First-principles data

Calculations on gaseous V(NEtMe)3 (name: tris(ethylmethylamido)vanadium) with ωB97M-V//ωB97X-D3(BJ) (remark: spin-contaminated) yield an E(cation, rearranged minimum) − E(cation, neutral geometry) of -0.78 eV. With ωB97M-V//ωB97X-D3(BJ), we obtain for gaseous Ru(allyl) (name: (allyl)ruthenium) an E(cation//cation) − E(cation//neutral) of -0.16 eV. With ωB97M-V//ωB97X-D3(BJ), we obtain for gaseous GaMe3(OMe2) (name: (dimethyl ether)trimethylgallium) an E(cation//cation) − E(cation//neutral) of -1.11 eV. Calculations on gaseous AsMe2Ph (name: dimethyl(phenyl)arsine) with ωB97M-V//ωB97X-D3(BJ) yield an E(cation//cation) − E(cation//neutral) of -0.86 eV.